Calculated properties

Task: estimate the OFR2 result for Ge substituting for As (site 1 of 2) in K2Mo3As3 (space group P-6m2) (1 in 12).
Answer: density of states within about 0.4 eV of the Fermi level 0.539 states/eV per atom

Q: What does rev-vdW-DF2 give for a neutral vacancy on the scandium sublattice (VSc) (12-fold site) in Sc6IrSb2 (space group P31m, trigonal) (27-atom cell)?
A: The density of states within about 0.4 eV of the Fermi level is 0.981 states/eV per atom.

Task: estimate the TASK result for a neutral vacancy on the copper sublattice (VCu) in AgCu4In (space group F-43m, cubic) (24-atom cell).
Answer: density of states within about 0.4 eV of the Fermi level 0.303 states/eV per atom

Task: estimate the DFT-LDA result for a neutral cobalt-on-iridium antisite (CoIr) in CoIrF6 (space group R-3, rhombohedral) (32-atom cell).
Answer: density of states within about 0.4 eV of the Fermi level 0.901 states/eV per atom, spin polarisation near the Fermi level -48.38 %, net spin moment of the cell 18.75 μB and largest spin moment on one atom 2.814 μB

Task: estimate the rVV10 result for a neutral vacancy on the rhodium sublattice (VRh) in SrRh4P3 (space group P4/mmm, tetragonal) (32-atom cell).
Answer: density of states within about 0.4 eV of the Fermi level 0.434 states/eV per atom

Task: estimate the DFT (r2SCAN) result for Fe substituting for Pd in Mg3Pd3In (space group R-3m) (1 in 12).
Answer: density of states within about 0.4 eV of the Fermi level 0.362 states/eV per atom, spin polarisation near the Fermi level -4.49 %, net spin moment of the cell 2.563 μB and largest spin moment on one atom 2.840 μB

Q: What does r2SCAN+SOC give for Ta2NbSb (space group P42/mmc, tetragonal)?
A: The density of states within about 0.4 eV of the Fermi level is 0.509 states/eV per atom.

Task: estimate the TM result for substitutional sulfur on the oxygen site (SO) in SrAgO2 (space group P4/mmm, tetragonal) (1 in 16).
Answer: density of states within about 0.4 eV of the Fermi level 0.160 states/eV per atom

Q: What does hybrid DFT (HSE06) give for W substituting for Zr in HfZrIr6 (space group P4/mmm) (1 in 4)?
A: The density of states within about 0.4 eV of the Fermi level is 0.420 states/eV per atom.

Task: estimate the DFT (r2SCAN) result for a neutral niobium-on-zirconium antisite (NbZr) in HfZrNb2N4 (space group P3m1, trigonal) (32-atom cell).
Answer: density of states within about 0.4 eV of the Fermi level 0.263 states/eV per atom

Task: estimate the TM result for substitutional selenium on the oxygen site (SeO) (next to 1 Cu) in Ba2CuO3 (space group Immm, orthorhombic) (1 in 15).
Answer: density of states within about 0.4 eV of the Fermi level 0.127 states/eV per atom

Task: estimate the r2SCAN+rVV10 result for a neutral N interstitial in Pd3Ni3Ge2Si (space group P31m) (27-atom cell).
Answer: density of states within about 0.4 eV of the Fermi level 0.312 states/eV per atom

Q: What does DFT (r2SCAN) give for the neutral nitrogen interstitial (N_i) in Ta4W3Ru (space group Pmmm, orthorhombic) (32-atom cell)?
A: The density of states within about 0.4 eV of the Fermi level is 0.470 states/eV per atom.

Q: What does hybrid DFT (HSE06) give for a neutral vacancy on the zirconium sublattice (VZr) (site 1 of 2) in Zr4N5 (space group C2/m, monoclinic) (27-atom cell)?
A: The density of states within about 0.4 eV of the Fermi level is 0.268 states/eV per atom.

Task: estimate the BEEF-vdW result for Zr2InN (space group P63/mmc, hexagonal).
Answer: density of states within about 0.4 eV of the Fermi level 0.412 states/eV per atom

Task: estimate the HSE03 result for BaW4O12 (space group Im-3m, cubic) (remark: doubtful: the k-mesh, or the interpolation on it, may be too coarse).
Answer: density of states within about 0.4 eV of the Fermi level 0.148 states/eV per atom

Task: estimate the optB86b-vdW result for substitutional copper on the titanium site (CuTi) in NiAs-type TiSe (space group P63/mmc, hexagonal) (1 in 18).
Answer: density of states within about 0.4 eV of the Fermi level 0.785 states/eV per atom

Task: estimate the hybrid DFT (HSE06) result for FeNi2 (space group P-62m) (remark: doubtful: the cells may be in different spin or electronic states, so their differences needn't come from the stated change).
Answer: density of states within about 0.4 eV of the Fermi level 0.344 states/eV per atom, spin polarisation near the Fermi level -31.45 % and largest spin moment on one atom 3.312 μB

Q: What does DFT (PBEsol) give for a neutral vacancy on the silicon sublattice (VSi) (site 4 of 6) in Si11C (space group P-4m2, tetragonal) (48-atom cell)?
A: The density of states within about 0.4 eV of the Fermi level is 0.159 states/eV per atom.

Task: estimate the optB88-vdW result for the neutral indium self-interstitial (In_i) in In3Ga3AsSb5 (space group Cm, monoclinic) (36-atom cell).
Answer: density of states within about 0.4 eV of the Fermi level 0.127 states/eV per atom

Q: What does hybrid DFT (HSE06) give for substitutional aluminum on the germanium site (AlGe) (site 1 of 6) in SnGe6Si (space group R3m, rhombohedral) (1 in 24)?
A: The density of states within about 0.4 eV of the Fermi level is 0.111 states/eV per atom.

Task: estimate the DFT (r2SCAN) result for Sn substituting for Ga (site 2 of 3) in La2Rh3CuGa4 (space group P-4m2) (1 in 16).
Answer: density of states within about 0.4 eV of the Fermi level 0.654 states/eV per atom

Task: estimate the r2SCAN+SOC result for Hf2Zr16Zn3N3 (space group P-1, triclinic) (far pair).
Answer: density of states within about 0.4 eV of the Fermi level 0.760 states/eV per atom

Task: estimate the HISS result for Sc3CoAu2 (space group P4/mmm, tetragonal).
Answer: density of states within about 0.4 eV of the Fermi level 0.425 states/eV per atom, spin polarisation near the Fermi level 3.17 % and largest spin moment on one atom 1.677 μB

Q: What does DFT-LDA give for substitutional bismuth on the cadmium site (BiCd) (site 1 of 2) in Cd4SnSe5 (space group C2/m, monoclinic) (1 in 12)?
A: The density of states within about 0.4 eV of the Fermi level is 0.105 states/eV per atom.

Task: estimate the DFT (r2SCAN) result for a neutral zirconium-on-copper antisite (ZrCu) in Zr2CuTe4 (space group Fd-3m, cubic) (28-atom cell).
Answer: density of states within about 0.4 eV of the Fermi level 0.644 states/eV per atom

Task: estimate the r2SCAN+rVV10 result for Ag substituting for Ir in La2Ir2Ni (space group C2/m) (1 in 12).
Answer: density of states within about 0.4 eV of the Fermi level 0.636 states/eV per atom

Task: estimate the hybrid DFT (HSE06) result for substitutional fluorine on the oxygen site (FO) (next to 1 Ir) in Ba2IrO4 (space group I4/mmm, tetragonal) (1 in 20).
Answer: density of states within about 0.4 eV of the Fermi level 0.322 states/eV per atom

Q: What does DFT (r2SCAN) give for Ba4Zn3Al (space group Pmm2)?
A: The density of states within about 0.4 eV of the Fermi level is 0.793 states/eV per atom.

Q: What does PBEsol+D3(BJ) give for a neutral O interstitial in CuGe2P3 (space group Imm2) (30-atom cell)?
A: The density of states within about 0.4 eV of the Fermi level is 0.114 states/eV per atom.

Task: estimate the HISS result for substitutional gadolinium on the tantalum site (GdTa) in alpha-Ta2C (1 in 18).
Answer: density of states within about 0.4 eV of the Fermi level 0.210 states/eV per atom, spin polarisation near the Fermi level -9.99 %, net spin moment of the cell 7.713 μB and largest spin moment on one atom 6.931 μB

Task: estimate the DFT-LDA result for Mg3Sc4Cu (space group P4/mmm, tetragonal).
Answer: density of states within about 0.4 eV of the Fermi level 1.137 states/eV per atom